DFT results

Compound  Symmetry  Case  Functional  Computed bandgap [eV]
tantalum monoarsenide  I41md  -1% uniaxial strain along [100]  PBEsol+SOC  0.00
Mg3Ga2O6  R3m  -  HSEsol  4.28
HfAgSi2  P4/nmm  -  MS0  0.00
MoPt3  R-3m  -  HSEsol  0.00
ordered Sr2AsCl0.5Br0.5  P-1  -  r²SCAN  0.88
Sr4Ir4Ga2PbGe  I4mm  -  GGA-PBEsol  0.00
ordered Ba0.25Sr0.5Ca0.25Zr0.5Ti0.5O3  R3m  -  DD-RSH-CAM  5.16
Sr2Bi2O2Se3  C2/m  -  r²SCAN0  2.57